{"formula": "bare Cu(100)", "case": "surface Cu atom (bonded to 8 Cu, and to Sn of the adsorbate; level with the adsorbate-free surface's top heavy atom; one of 2 alike) beside reacted Sn(NMe2)4 (split into C6H18N3Sn (on Cu) and C2H6N (on Cu)), coverage 0.99 per nm²", "xc": "r²SCAN ΔSCF on r²SCAN+rVV10 geometries", "remark": "its lab check passed, but had no case like this; other products may be lower", "Cu 2p3/2 binding energy (referenced to the Fermi level, calibrated to one measured line) [eV]": 932.78, "Cu 2p3/2 binding energy shift relative to the substrate peak [eV]": -0.02, "initial-state contribution to the substrate-referenced copper 2p3/2 binding-energy shift [eV]": -0.20, "Cu 2p3/2 core-level shift from the substrate line (final-state part only) [eV]": 0.18}
{"formula": "bare Cu2O(111)", "case": "surface Cu atom (bonded to 2 O; 0.7 Å below the adsorbate-free surface's top heavy atom) beside reacted SiHMe3 (split into C3H9Si (on O) and OH (with O from the slab, with no bond to the surface)), coverage 0.81 per nm²", "xc": "PBEsol ΔSCF on r²SCAN+rVV10 geometries", "remark": "its lab check passed, but had no case like this; another termination may be more stable; the surface is metastable, as it has a lower form; includes a rearrangement of the slab; its calibration, in a metal, may not carry over; other products may be lower; less sure for a transition metal in a compound", "binding energy Eb of the copper 2p3/2 level with respect to the vacuum level of the surface without adsorbates (calibrated to one measured line) [eV]": 937.71}